According to DFT-r2SCAN, an O atom (neighbours Ga at 1.90 Å (which has 4 O), Ga at 1.93 Å (5 O), Zn at 2.05 Å (6 O), Zn at 2.12 Å (4 O)) in a-Ga-Zn-O (cation ratio Ga:Zn = 2:1) (defect-free, quenched sample 1) (remark: not checked against measurements; a learned potential made the glass) has an initial-state O 1s binding energy relative to the average for oxygen in the defect-free film of -0.15 eV.

According to r²SCAN+rVV10, pyridine adsorbed on bare α-quartz SiO2(0001), closed by siloxane bridges (coverage 0.70 per nm², intact) has a minimum nonbonded C(ads)···Si(surf) distance of 3.51 Å.

At the transition-state theory on RPBE//r²SCAN+rVV10 level, the reaction H(g) + Cl* → HCl(g) (abstraction by a radical) at a surface Si atom on chlorine-passivated silicon (110) surface (1.25 nm² cell) (remark: r2SCAN+rVV10 missed its lab check on barriers; includes the strain of a crowded layer) shows a log10 of the gas-surface reaction rate in s⁻¹ per free site at a reactant gas pressure of 1 Torr and 400 °C of 4.0, a log10 of the gas-surface reaction rate in s⁻¹ per free site at a reactant gas pressure of 1 Torr and 600 °C of 4.5, a log10 of the gas-surface reaction rate in s⁻¹ per free site at a reactant gas pressure of 1 Torr and 800 °C of 4.8 and a log10 of the gas-surface reaction rate in s⁻¹ per free site at a reactant gas pressure of 1 Torr and 1000 °C of 5.0.

According to r²SCAN+rVV10, wurtzite GaN with 16.7% Lu on the cation sublattice ((0001) film at -2% biaxial strain, one quasi-random Ga40Lu8N48 cell, lowest unconstrained path found for polarization reversal in 48 formula units) (remark: not checked against measurements) has a barrier height for polarization switching of 107.1 meV per formula unit.

At the r²SCAN+rVV10 level, Pt(MeCp)Me3 adsorbed on amorphous HfO2 with 6.7 OH per nm² (coverage 0.84 per nm², intact) (remark: not checked against measurements; one small patch, and a learned potential made the glass) shows a binding energy to the surface (negative if bound) of -1.09 eV.

According to rev-vdW-DF2, the dissociation of Al(N(CH3)2)3Cl* into Al(N(CH3)2)2Cl* and N(CH3)2* on Al/Co-terminated CoAl(110) (remark: this method missed its lab check; the program warned about an electronic state) has an activation energy from the adsorbed reactant of 0.40 eV.

According to transition-state theory on HSE06-D3(BJ)//r²SCAN+rVV10, the reaction aniline → NHPh* + H* (by N-H scission) on OH-terminated a-MoO3 (4.1 OH/nm²) as a model for molybdenum native oxide (1.46 nm² cell, gas at 10 Pa) (remark: r2SCAN+rVV10 missed its lab check on sticking probabilities; a spin crossing wasn't calculated; an electron probably moves on adsorption; its electronic state is in doubt; one patch of a glass that a learned potential made; the adsorbed molecule is an ion; the path was followed in a higher electronic state; the product can fall back, so it assumes a further step that takes 1 s; with estimated vibrations) has a log10(r_net / s⁻¹) per site at 150 °C, competing reactions neglected of -11.4, a log10(r_net / s⁻¹) per site at 250 °C, competing reactions neglected of -9.9, a log10(r_net / s⁻¹) per site at 350 °C, competing reactions neglected of -10.3 and a log10(r_net / s⁻¹) per site at 450 °C, competing reactions neglected of -10.8.

At the LAK ΔSCF on r²SCAN geometries level, an In atom (neighbours O at 2.07, 2.10, 2.13, 2.15 and 2.38 Å; nearest metal Ga at 3.10 Å) in amorphous In-Ga-Zn oxide (In:Ga:Zn = 1:1:2) (defect-free, quenched sample 3) (remark: not checked against measurements; a learned potential made the glass) shows an In 3d BE shift vs. mean In BE of the defect-free film of 0.10 eV.

According to DFT-PBEsol, rutile-type TiO2 with 1 substitutional Mg on the Ti sublattice and 1 vacancy on the O sublattice per 8-formula-unit cell (lowest arrangement found, (001) film at -2% biaxial strain, space group Cm, the ideal rutile cell's axes a ≤ b, single domain at 0 K and fixed strain) (remark: the same calculation in r2SCAN+rVV10 missed its lab check; the cell is polar, so this may be a frozen ferroelectric's response; undoped rutile TiO2 comes out much too soft) has a ΔD/(ε0 ΔE) normal to the film between E = ±1 MV/cm of 99.4, an electric-field-induced polarisation at 1 MV/cm along the stiffer of the two film-normal directions of 8.12 μC/cm² and an energy density ∫E dP on charging to 1 MV/cm in the stiffer of the two out-of-plane directions of 3.84 J/cm³.

According to optB88-vdW//r²SCAN+rVV10, the reaction TaCl5 → TaCl4* + Cl* on clean copper (111) surface (0.88 nm² cell) (remark: r2SCAN+rVV10 missed its lab check on barriers) has an activation energy from the adsorbed state of 0.23 eV and an ETS relative to the separated reactants of -0.77 eV.

At the RPBE//rev-vdW-DF2 level, the reaction AlH(acac)* → Al(acac)* + H* on Ir(111) (acac: acetylacetonate) (remark: this method puts whole depositions too far uphill) shows an energy of reaction with all species adsorbed separately of 0.06 eV.

According to DFT-r2SCAN, diffusion of the Cu vacancy along the coincidence interface of Al-terminated θ-CuAl2(001) with O-terminated α-quartz SiO2(0001) (matched at 3:5 surface cells, rotated by 15°, SiO2 strained by 3.5% and -0.4%) (remark: this method missed its lab check; an idealized interface) has a defect segregation energy with respect to bulk CuAl2 (negative = bound) of -0.99 eV.

At the HSE06 on r²SCAN geometries level, an O atom (bonded to 3 In and 1 Ga; to 2 In and 1 Ga without the defect; 3.60 Å from the defect) at interstitial H (charge +1; as a hydroxyl; nearest metals In at 2.7 Å, Zn at 2.8 Å, In at 2.8 Å, In at 3.1 Å and In at 3.1 Å) in melt-quenched amorphous InGaZnO4 (quench rate 270 K/ps) (remark: such values missed their lab check; a learned potential made the glass; includes a lasting rearrangement of the glass) shows a ¹⁷O quadrupolar coupling constant C_Q of -3.18 MHz.

At the DFT-PBEsol level, C incorporated on the S sublattice adjacent to Ti incorporated on the Mo sublattice in 2H-MoS2 (2H polytype, at the measured lattice, charge -1, Cs symmetry) shows a ⟨d(C–Mo)⟩ over 2 Mo neighbors of the defect C of 2.011 Å.

At the DFT-HSE06 level, indium and niobium co-doped tetragonal-phase HfO2 (P42/nmc), at 6.25% and 6.25% of cation sites, respectively (stress-free, one quasi-random Hf28In2Nb2O64 cell) (remark: not checked against measurements; the tetragonal cell is distorted, and is tetragonal only on average) shows an average high-frequency dielectric constant ε∞ of 4.47.

At the DFT-r2SCAN level, B-substituted GaAs (F-43m, Ga-site dopant fraction 6.25%, dopant concentration 1.4×10²¹ cm⁻³) (periodic array of neutral dopants, at the undoped r2SCAN lattice, no spin-orbit coupling) (remark: not checked against measurements) shows an EV(doped) − EV(undoped) with the host cores aligned of -0.004 eV, a retained spectral weight at the valence band maximum (VBM) of 96 %, a B contribution to the valence band maximum of 0.9 %, a ΔE_CBM (doped minus undoped, host cores aligned) of -0.154 eV, a CBM spectral weight of 96 % and a B contribution to the conduction band minimum of 4.2 %.